When ordered Mg$_{0.25}$Cd$_{0.75}$Se [R3m, #160] is calculated with mBJ, the directional harmonic mean hole mass ⟨1/m$_{h}$*⟩⁻¹ is 0.483 m_0.

We ran PBEsol on Gd2Ni8GaGe [Immm] and found that its volume is 13.6 A^3/atom.

We ran MACE-MPA-0 (machine-learned potential) on AlAuZn$_{2}$ [P4/mmm, #123] and found that its formation energy is -0.07 eV per atom.

We ran HSE06 on Pd4CoIr7 [C2] and found that its magnetic moment per atom is 0.25 μB/atom.

When I$_{3}$Sn [R$\bar{3}$, #148] is calculated with HSE06+D3, the calculated band-gap energy is 2.63 eV.

When CoIn$_{4}$Mn$_{3}$ [P4/mmm, #123] is calculated with rSCAN, the DOS near E$_{F}$ (about ±0.2 eV) is 0.612 states/eV per atom, the spin polarization ratio near the Fermi energy is -41.79 % and the largest atomic spin magnetic moment is 3.425 Bohr magnetons.

We ran PBEsol on AuCu2Ag [I-4m2] and found that its formation energy is 0.02 eV per atom.

We ran PBEsol on BaGe$_{2}$PdSi [I4mm, #107] and found that its volume is 20.4 A^3/atom.

We ran PBEsol on ClPrS [P4/nmm, #129] (sheared by +1.2% between the [110] and [001] axes) (remark: doubtful) and found that its energy relative to the unstrained structure is 0.348 meV per atom.

We ran BLYP on HfMn$_{4}$W [P$\bar{3}$m1, #164] and found that its formation energy is -0.13 eV per atom.

We ran TM on PdPtSn$_{4}$ [P4/mmm, #123] (remark: doubtful: it includes the strain energy of another functional's geometry) and found that its formation energy is -0.47 eV per atom.

When α-Li$_{3}$N is calculated with r²SCAN, the strong-absorption onset (α = 10 μm⁻¹) is 2.265 eV, the R(589 nm) is 23.59 %, the n(589 nm) is 2.872, the absorption index k at 589 nm is 0.202, the n(193 nm) is 1.340 and the absorption index k at 193 nm is 0.476. As measured, it has a refractive index of 2.12 (at 589 nm, only one index listed).

We ran PET-OMat-S (machine-learned potential) on GaPt$_{6}$W [P4/mmm, #123] and found that its formation energy is -0.34 eV per atom.

When Co$_{2}$YZn [Pmma, #51] is calculated with PBEsol+SOC, the calculated band-gap energy is 0.00 eV.

We ran MGGAC on TlKIn2O2 [Cm] and found that its DOS near E$_{F}$ (about ±0.2 eV) is 0.089 states/eV per atom.

When HfIn$_{2}$Pt$_{12}$Zr [I4/mmm, #139] (+4.5% (110) biaxial strain) is calculated with r²SCAN+D3(BJ)-ATM, the volume is 16.6 A^3/atom.

We ran r²SCAN on Pb$_{3}$Se$_{4}$Te$_{2}$Zn$_{3}$ [P3m1, #156] and found that its formation energy is -0.53 eV per atom.

We ran PET-MAD-S 1.6+D3(BJ) (machine-learned potential) on Br$_{4}$Cs$_{2}$I$_{2}$Sn [I4/mmm, #139] (in the Cs$_{2}$SnCl$_{4}$I$_{2}$ lattice) and found that its elastic constant C$_{44}$ is 16.67 GPa, its isotropic Poisson ratio (VRH) is 0.350, its longitudinal wave speed c$_{L}$ in a polycrystal is 2.554 km s⁻¹, its isotropic aggregate V$_{S}$ is 1.228 km s⁻¹ and its θ$_{D}$ from the mean sound velocity is 125.8 K.

We ran r²SCAN+D4 on Cu4UO5 [I4/m] and found that its formation energy is -1.40 eV per atom.

We ran rVV10 on C$_{7}$H$_{7}$NO$_{2}$S$_{4}$ [P2$_{1}$/c, #14] (external pressure of 2 GPa) (remark: doubtful) and found that its directional harmonic mean hole mass ⟨1/m$_{h}$*⟩⁻¹ is 4.585 m_0.

When C$_{14}$H$_{12}$F$_{4}$I$_{2}$N$_{2}$ [P2$_{1}$/c, #14] is calculated with rVV10 (remark: doubtful), the electron band mass is 2.42 m_0.

When Al2Ga6P2Sb5As [Cm] is calculated with PET-OMAD-S (machine-learned potential), the B$_{0}$ is 57 GPa.

We ran PET-MAD-S 1.6+D3(BJ) (machine-learned potential) on B$_{2}$C$_{8}$N$_{8}$Zn [P$\bar{3}$m1, #164] and found that its volume is 15.1 A^3/atom.

When BaLi$_{2}$Si [P6$_{3}$/mmc, #194] is calculated with r²SCAN, the a-axis lattice constant is 4.558 angstrom, the lattice parameter c is 10.86 angstrom, the density ρ is 3.046 g/cc and the mean nearest-neighbour (NN) spacing is 2.757 angstrom. As measured, BaLi2Si (Pmmn) has a density of 2.99 g/cm³ (X-ray density).

We ran MACE-MPA-0 (machine-learned potential) on Cu$_{2}$GeTe$_{3}$ [Cm, #8] (Imm2-ordered) and found that its volume is 27.8 A^3/atom.

When Cu$_{3}$OPSe$_{3}$ [Cm, #8] is calculated with r²SCANh, the calculated band-gap energy is 1.14 eV.

We ran PBEsol+DMFT on CuCN2 [R-3m] (-1.5% uniaxial strain along [0001]) and found that its maximum long-time d-shell magnetic moment in the paramagnetic phase is 0.035 Bohr magnetons, its largest instantaneous d-electron local moment is 0.510 Bohr magnetons and its mass enhancement factor is 1.030.

When SnSi5 [R32] is calculated with PET-OMat-S (machine-learned potential), the elastic constant C$_{44}$ is 42.09 GPa, the isotropic Poisson ratio (VRH) is 0.235, the Vickers hardness predicted by an empirical model is 7.152 GPa, the longitudinal wave speed c$_{L}$ in a polycrystal is 6.548 km s⁻¹, the isotropic aggregate V$_{S}$ is 3.852 km s⁻¹ and the θ$_{D}$ from the mean sound velocity is 450.5 K.

When AgMgZr [P4/nmm, #129] is calculated with r²SCAN, the a-axis lattice constant is 3.327 angstrom, the lattice parameter c is 11.05 angstrom, the density ρ is 6.064 g/cc and the mean nearest-neighbour (NN) spacing is 2.891 angstrom.

We ran GAM on MoSiZr [Pnma, #62] (-1% (100) biaxial strain) and found that its DOS near E$_{F}$ (about ±0.4 eV) is 0.467 states/eV per atom, its energy relative to the unstrained structure is 4.834 meV per atom and its ⟨σ$_{∥}$⟩ (tension positive) is -4.151 GPa.

We ran SOGGA on NbV2Pb6 [C222] and found that its DOS near E$_{F}$ (about ±0.2 eV) is 0.806 states/eV per atom, its spin polarization ratio near the Fermi energy is 8.80 % and its largest atomic spin magnetic moment is 2.176 Bohr magnetons.

When NbZr2TiN2 [Amm2] is calculated with r²SCAN, the density ρ is 6.695 g/cc, the mean nearest-neighbour (NN) spacing is 2.152 angstrom, the a-axis lattice constant is 3.186 angstrom, the b lattice parameter is 7.672 angstrom, the lattice parameter c is 7.129 angstrom and the ⟨d$_{NN}$⟩ (Nb site, 3-fold coordination) is 2.191 angstrom.